| Formula | Space group | Case | Functional | Result |
|---|---|---|---|---|
| ordered Hf0.25Zr0.75O2 | I-42m, #121 | - | r²SCAN | electron effective mass 0.84 m_e |
| Ga3NAs2 | Imm2 | (100) surface, 3.7 Å film | PBEsol | average nearest-neighbour interatomic distance 2.041 Å; film thickness (nucleus to nucleus) 2.895 Å; min. internuclear distance 1.851 Å |